Calculated properties

rev-vdW-DF2 predicts that VPt2Se6 in P-3m1 has a near-Fermi-level density of states (DOS, window half-width ≈ 0.2 eV) of 0.405 states/eV per atom, a spin polarization P close to the Fermi level of 67.33 % and a maximum spin magnetic moment on a single atom of 1.452 μ_B.
DFT-LDA predicts that Ga2ZnNa6 in C2/m (keeping the Na6ZnSn2 lattice) has a near-Fermi-level density of states (DOS, window half-width ≈ 0.2 eV) of 0.523 states/eV per atom.
DFT (PBE) predicts that FeNi3 in Pmmn has a near-Fermi-level density of states (DOS, window half-width ≈ 0.2 eV) of 0.844 states/eV per atom, a spin polarization P close to the Fermi level of -61.76 % and a maximum spin magnetic moment on a single atom of 2.717 μ_B. In the lab, FeNi3 (Cu3Au type, Pm-3m) shows an ordered moment of 2.99 μB (for Fe, ordered state).
DFT (PBE) predicts that HfFe2SrO6 in R32 (remark: not the ground state) has a near-Fermi-level density of states (DOS, window half-width ≈ 0.2 eV) of 0.471 states/eV per atom, a spin polarization P close to the Fermi level of -67.14 % and a maximum spin magnetic moment on a single atom of 2.684 μ_B.
DFT (r2SCAN) predicts that PbSnGe2 in Pmm2 (ε_biax = -2.4% in the (100) plane) has a near-Fermi-level density of states (DOS, window half-width ≈ 0.2 eV) of 0.132 states/eV per atom and an average in-plane normal stress (+ tensile, − compressive) of -2.136 GPa.
DFT (PBEsol) gives NbScSi2 in Pmc21 a near-Fermi-level density of states (DOS, window half-width ≈ 0.2 eV) of 0.267 states/eV per atom.
DFT (PBE) gives Ag3W4 in Fmm2 (-4.5% axial strain in the [001] direction) a near-Fermi-level density of states (DOS, window half-width ≈ 0.2 eV) of 0.620 states/eV per atom, an elastic strain energy of 22.45 meV atom⁻¹ and a σ (uniaxial, tension positive) of -9.335 GPa.
rSCAN gives Bi2InTl in P4/mmm (remark: doubtful: the k-mesh, or the interpolation on it, may be too coarse) a near-Fermi-level density of states (DOS, window half-width ≈ 0.2 eV) of 0.467 states/eV per atom and an average Fermi velocity of 6.857 10⁵ m/s.
DFT (PBEsol) gives TiTaCo6 in P4/mmm (+1% uniaxial strain along [100]) a near-Fermi-level density of states (DOS, window half-width ≈ 0.2 eV) of 1.141 states/eV per atom, an elastic strain energy of 0.864 meV atom⁻¹ and a σ (uniaxial, tension positive) of 2.379 GPa.
DFT (PBE) gives Sn2Ga3Ag3 in Pmm2 (P = 0.5 GPa) a near-Fermi-level density of states (DOS, window half-width ≈ 0.2 eV) of 0.394 states/eV per atom.
rSCAN gives Rh3Hf in Pm-3m (P = 15 GPa) a near-Fermi-level density of states (DOS, window half-width ≈ 0.2 eV) of 0.731 states/eV per atom and an average Fermi velocity of 5.031 10⁵ m/s.
rev-vdW-DF2 gives PtNi3Al4 in Cmmm a near-Fermi-level density of states (DOS, window half-width ≈ 0.2 eV) of 0.370 states/eV per atom.